Simulation summary

1. rhombohedral YZnPO [#166], Zn-site vanadium: r2SCAN with HSE06 band edges PL band width W(300 K) for electron capture by the +1 state 0.31 eV
2. benitoite-type BaSnSi₃O₉, Ba vacancy defect: r2SCAN with HSE06 band edges (remark: further charges may be stable) PL band width W(300 K) for electron capture by the -1 state 0.82 eV
3. MgSn(BO3)2 [R-3], Li on Mg's site: r2SCAN with HSE06 band edges (remark: further charges may be stable) PL band width W(300 K) for electron capture by the 0 state 0.82 eV
4. CsTmZnTe3 [Cmcm], Zn on Tm's site: r2SCAN+rVV10 with HSE06 band edges (remark: further charges may be stable) PL band width W(300 K) for electron capture by the 0 state 0.30 eV
5. rhombohedral Y₆TeO₁₂ [#148], Te-site Sb: r2SCAN with HSE06 band edges (remark: further charges may be stable) PL band width W(300 K) for electron capture by the 0 state 0.68 eV
6. monoclinic GaAl₃N₄ [#8], N vacancy defect, 2a site at (0.44, 0, 0.76): r2SCAN with HSE06 band edges emission bandwidth at 300 K for hole capture by a center of charge 0 0.56 eV
7. bromellite (BeO), native Be interstitial: HSE06 (remark: further charges may be stable) emission bandwidth at 300 K for hole capture by a center of charge +1 1.15 eV
8. rhombohedral RbYS₂ [#166], native Y interstitial: r2SCAN+rVV10 with HSE06 band edges (remark: further charges may be stable) emission bandwidth at 300 K for hole capture by a center of charge +2 0.32 eV
9. orthorhombic RbAgSe₄ [#19], Se vacancy defect, 4a site at (0.13, 0.68, 0.62): r2SCAN+rVV10 with HSE06 band edges (remark: further charges may be stable) emission bandwidth at 300 K for hole capture by a center of charge -1 0.48 eV
10. rhombohedral Al₃O₃N [#166], O vacancy defect: r2SCAN with HSE06 band edges PL band width W(300 K) for electron capture by the +1 state 0.75 eV
11. tetragonal Cu₂GaAlTe₄ [#82], Ga-site Si: r2SCAN+rVV10 with HSE06 band edges emission bandwidth at 300 K for hole capture by a center of charge 0 0.24 eV
12. cubic Ga₇AlP₈ [#216], Ga-site Cr, 4a site at (0, 0, 0): r2SCAN with HSE06 band edges emission bandwidth at 300 K for hole capture by a center of charge -1 0.20 eV
13. defect chalcopyrite ZnGa₂S₄ [#82], Zn-site Li: r2SCAN with HSE06 band edges (remark: further charges may be stable) PL band width W(300 K) for electron capture by the 0 state 0.43 eV
14. orthorhombic YScO₃ [#73], O-site N, 16f (0.12, 0.11, 0.16): HSE06 PL band width W(300 K) for electron capture by the 0 state 0.67 eV
15. Si2ON2 [Cmc21], interstitial Au: DD-RSH-CAM (remark: further charges may be stable) emission bandwidth at 300 K for hole capture by a center of charge 0 0.68 eV
16. zincblende ZnS, Zn-site Cu: HSE06 (remark: further charges may be stable) PL band width W(300 K) for electron capture by the 0 state 0.29 eV
17. trigonal PbAs₂O₆ [#162], As-site Si: r2SCAN with HSE06 band edges (remark: further charges may be stable) PL band width W(300 K) for electron capture by the 0 state 0.74 eV
18. cubic CaF₂, Ca-site Na: DD-RSH-CAM (remark: further charges may be stable) PL band width W(300 K) for electron capture by the 0 state 1.25 eV
19. orthorhombic Sr₂GeO₄ [#70], O-site Cl: r2SCAN with HSE06 band edges emission bandwidth at 300 K for hole capture by a center of charge -1 0.71 eV
20. monoclinic Sr₂Bi₂O₂S₃ [#12], O-site N: r2SCAN with HSE06 band edges PL band width W(300 K) for electron capture by the 0 state 0.45 eV
21. beta-Si₃N₄, N vacancy defect, crystallographic site 2c: x/a = 1/3, y/b = 2/3, z/c = 0.25: r2SCAN with HSE06 band edges (remark: further charges may be stable) PL band width W(300 K) for electron capture by the +1 state 0.71 eV
22. monoclinic BiSb₃O₉ [#11], Sb-site Si, 4f site at (0.47, 0.01, 0.7): r2SCAN with HSE06 band edges PL band width W(300 K) for electron capture by the 0 state 0.67 eV
23. cubic K₄GeSe₄ [#218], H interstitial: r2SCAN+rVV10 with HSE06 band edges emission bandwidth at 300 K for hole capture by a center of charge 0 0.54 eV
24. PbSb2O6-type CaSb₂O₆, Sb-site Fe: r2SCAN with HSE06 band edges (remark: further charges may be stable) emission bandwidth at 300 K for hole capture by a center of charge -1 0.54 eV
25. orthorhombic K₂LiInAs₂ [#64], As vacancy defect, 8f (0, 0.1, 0.23): r2SCAN+rVV10 with HSE06 band edges (remark: further charges may be stable) emission bandwidth at 300 K for hole capture by a center of charge 0 0.31 eV
26. rhombohedral MgSnO₃ [#161], Mg vacancy defect: r2SCAN with HSE06 band edges PL band width W(300 K) for electron capture by the -1 state 0.65 eV
27. triclinic Tl₂GeSe₃ [#2], Ge-on-Se antisite, site multiplicity 2, Wyckoff letter i, coordinates 0.48, 0.6, 0.74: r2SCAN+rVV10 with HSE06 band edges (remark: further charges may be stable) PL band width W(300 K) for electron capture by the +1 state 0.27 eV
28. AgMgVO4 [Pnma], Ag vacancy: r2SCAN with HSE06 band edges (remark: further charges may be stable) PL band width W(300 K) for electron capture by the 0 state 0.59 eV
29. orthorhombic Ba₂MgBi₂ [#36], Mg-site vanadium: r2SCAN+rVV10 with HSE06 band edges PL band width W(300 K) for electron capture by the +1 state 0.25 eV
30. monoclinic Al₄SiO₈ [#12], native Si interstitial: r2SCAN with HSE06 band edges emission bandwidth at 300 K for hole capture by a center of charge -1 0.83 eV
31. AgCuGa2Se4 [I-4], interstitial Se: r2SCAN with HSE06 band edges PL band width W(300 K) for electron capture by the +1 state 0.24 eV
32. tetragonal LaCuOS [#129], O-on-S antisite: r2SCAN with HSE06 band edges emission bandwidth at 300 K for hole capture by a center of charge -2 0.42 eV